Within r2SCAN+rVV10, PrAgAsP [Pnma] is found to have a bulk modulus of 89 GPa.
The (11-2) surface of Co7Pt3 [C2/m] was studied in r2SCAN+rVV10, where its electron work function equals 5.15 eV.
The (11-20) surface of niccolite (nickel monoarsenide) (spin-restricted) was studied in DFT (r2SCAN), where its electron work function equals 4.96 eV.
Within DFT (r2SCAN), Ta36Al12SiC11 [#10] (spin-restricted) is found to have a formation energy of -0.46 eV per atom.
Ba4SbAsO(110) [#107] was studied in r2SCAN+rVV10 (remark: may be polar), where its surface energy γ equals 0.99 J/m2.
hexagonal GdCu5 was studied in DFT (r2SCAN), where its shear modulus μ equals 46 GPa and its Young's modulus equals 121 GPa.
Neutral v_Cu in Ba2Pt5Cu5 [#47] was studied in DFT (r2SCAN), where its total magnetic moment change ΔM upon vacancy formation equals 0.00 μ_B.
Within DD-r2SCANH with spin-orbit coupling, Ga2Sn2O7 [#14] is found to have a DD-r²SCANH direct–fundamental gap difference Eg,dir − Eg of 0.12 eV.
Within DFT (r2SCAN), Sc8C3N(01-15) [#166] is found to have a surface energy γ of 1.42 J/m2.
Within r2SCAN+rVV10, ordered In0.875Ga0.125As [#216] is found to have an average volume per atom of 27.4 Å³ per atom.
LiGa3As2Te2 [#115] was studied in DFT (r2SCAN), where its shear modulus μ equals 23 GPa and its Young's modulus equals 60 GPa.
Within DFT (r2SCAN), CeCuAsH [#164] is found to have an average volume per atom of 16.3 Å³ per atom.